Computed values

Q: What does r²SCAN+rVV10 give for Tl5PaS4 (C2/m)?
A: The computed band gap including spin-orbit coupling is 0.00 eV.

Q: What does DFT-r2SCAN give for In3 La1 Ni1 (Pnma)?
A: The In 5s orbital occupancy per atom is 1.1, the EF-referenced center of mass of the occupied In 5s partial DOS is -5.57 eV, the In 5p orbital occupancy per atom is 2.1 and the EF-referenced center of mass of the occupied In 5p partial DOS is -2.79 eV.

Q: What does r²SCAN+U give for Cr1 O4 W1 (Cmmm)?
A: The E_above_hull is 0.0 meV/atom and the mass per unit volume is 7.76 g/cm^3.

Task: estimate the r²SCAN+U result for Cr1 Cu1 F5 (C2/c).
Answer: energy separation to the next valence band of the same spin 0.26 eV

Task: estimate the r²SCAN+rVV10 result for Br12 Cu5 Pu1 (C2/m).
Answer: Pu spin moment magnitude (with SOC) 4.33 μ_B and net spin magnetic moment including spin–orbit interaction 2.87 μB per formula unit

Q: What does DFT-r2SCAN give for ScZn2Si2 (C2/m)?
A: The volume-normalized absorption cross section of a small nanosphere in water (400–700 nm) is 12 μm²/μm³ and the volume-normalized absorption cross section of a small nanosphere in water (700–1350 nm) is 4.4 μm²/μm³.

Task: estimate the DFT-r2SCAN result for Co3 Ga2 Mo1 (P4/mmm).
Answer: real part of the dielectric function at 633 nm 3.6 and imaginary part of the dielectric constant at a wavelength of 633 nm 19

Q: What does DFT-r2SCAN give for LaRu2IrB2 (Cmmm)?
A: The interband imaginary permittivity ε″ at 3 eV is 19 and the interband imaginary permittivity ε″ at 5 eV is 9.3.

Task: estimate the r²SCAN+rVV10 result for Br6 Cl2 Pb3 Sn1 (C2/m).
Answer: EFG Vzz (Sn) 1.29 ×10²¹ V/m², quadrupole asymmetry parameter for tin 0.49, EFG Vzz (Cl) -7.68 ×10²¹ V/m², quadrupole asymmetry parameter for chlorine 0.62, unsigned quadrupole coupling constant (QCC) of Cl 15.2 MHz and highest ν_NQR(Cl) 8.05 MHz

Q: What does DFT-r2SCAN give for Pt1 Zn1 Zr1 (P6̄2m)?
A: The volume per atom is 17 A^3/atom.

Q: What does r²SCAN+rVV10 shifted to the HSE06 gap give for Br4 F2 In2 U1 (C2/m)?
A: The refractive index n (λ → ∞) is 1.98, the optical dielectric constant is 3.92, the index of refraction at 589 nm is 2.03, the optical birefringence (λ → ∞) is 0.142, the 589 nm birefringence is 0.159 and the reciprocal dispersive power is 25.

Q: What does DFT-r2SCAN give for Hf1 Mo1 Nb1 (I4mm)?
A: The average interband ε₂ between 800 and 2500 nm is 39.

Task: estimate the DFT-r2SCAN result for Ca1 Mg1 Si1 (Pnma).
Answer: E_above_hull 0.0 meV/atom, atomisation energy per atom 3.32 eV atom⁻¹ and mass per unit volume 2.24 g/cm^3

Task: estimate the r²SCAN+rVV10 result for Cs2 I8 Zn3 (Cm).
Answer: mean atoms-in-molecules (AIM) basin volume for Cs 41.0 Å3, mean atoms-in-molecules (AIM) basin volume for Zn 15.6 Å3 and mean atoms-in-molecules (AIM) basin volume for I 49.6 Å3

Task: estimate the DFT-r2SCAN result for Al1 Cu2 F6 (Pnnm).
Answer: single-crystal elastic constant C44 26.7 GPa, single-crystal elastic constant C55 11.2 GPa and single-crystal elastic constant C66 17.9 GPa

Q: What does DFT-r2SCAN give for Au1 Mg6 Pd2 (P3̄m1)?
A: The resistivity–mean free path product along the worst axis is 13.1 ×10⁻¹⁶ Ω m².

Q: What does r²SCAN+rVV10 give for Bi2 Ca1 Ga1 (P4/nmm)?
A: The formation energy from the elements is -0.4 eV atom⁻¹.

Q: What does DFT-r2SCAN give for Mg1 Pd1 Rh2 Sc4 (R3̄m)?
A: The nearest-neighbour bond length d(Sc–Pd) is 2.76 Å, the nearest-neighbour bond length d(Sc–Rh) is 2.81 Å and the nearest-neighbour bond length d(Sc–Mg) is 2.90 Å.

Task: estimate the DFT-r2SCAN result for Ag2 Pd2 Sr7 (Imm2).
Answer: resistivity–mean free path product along the worst axis 32.4 ×10⁻¹⁶ Ω m²

Q: What does DFT-r2SCAN give for Ca1 La1 N2 Rh2 (P4̄m2)?
A: The wavelength of the reflectance dip is 590 nm and the reflectivity at the dip wavelength is 48 %.

Q: What does r²SCAN+U give for Bi1 F6 Mn1 Na1 (P3̄1c)?
A: The energy separation to the next valence band of the same spin is 0.00 eV.

Task: estimate the r²SCAN+U result for ZnV3O(PO4)3 (P21/m).
Answer: computed E_gap 1.0 eV

Q: What does r²SCAN+rVV10 give for Y2Ag2Te3S (Cm)?
A: The formation energy from the elements is -1.2 eV atom⁻¹.

Q: What does DFT-r2SCAN give for Ba1 Cu4 P2 Sn1 (P4/mmm)?
A: The avg. Bader charge (Ba) is 1.36 e, the avg. Bader charge (Cu) is 0.09 e, the avg. Bader charge (Sn) is 0.19 e and the avg. Bader charge (P) is -0.94 e.

Task: estimate the DFT-r2SCAN result for the 197Au Mössbauer spectrum of Au1 Sn1 (Fm3̄m).
Answer: quadrupolar splitting for Au 0.00 mm/s

Task: estimate the DFT-r2SCAN result for La2 Pd8 Sb1 (Amm2).
Answer: resistivity–mean free path product along the worst axis 42.5 ×10⁻¹⁶ Ω m²

Task: estimate the r²SCAN+U result for manganostibite (Mn₇SbO₈(AsO₄)).
Answer: unsigned quadrupole coupling constant (QCC) of As 11.3 MHz and highest ν_NQR(As) 5.72 MHz

Task: estimate the DFT-r2SCAN result for Al1 Au3 Ga4 La2 (P4̄m2).
Answer: unsigned quadrupole coupling constant (QCC) of Al 7.96 MHz and highest ν_NQR(Al) 2.39 MHz

Task: estimate the DFT-r2SCAN result for ScTiB4 (Immm).
Answer: interband imaginary permittivity ε″ at 3 eV 12 and interband imaginary permittivity ε″ at 5 eV 11

Q: What does DFT-r2SCAN give for B1 Ni1 W1 (Pnma)?
A: The nearest-neighbour bond length d(Ni–B) is 2.10 Å and the nearest-neighbour bond length d(W–B) is 2.37 Å.

Task: estimate the r²SCAN+U+rVV10 result for NiSb2F8·6H2O (P21/c).
Answer: VB effective density of states at room temperature 5.8e+20 per cm³, energy separation to the next valence band of the same spin 0.00 eV and absolute energy difference between the majority- and minority-spin VBMs 0.13 eV

Task: estimate the DFT-r2SCAN result for Co1 Ga5 Tm1 (P4/mmm).
Answer: volume-normalized absorption cross section of a small nanosphere in water (400–700 nm) 9.1 μm²/μm³ and volume-normalized absorption cross section of a small nanosphere in water (700–1350 nm) 5.2 μm²/μm³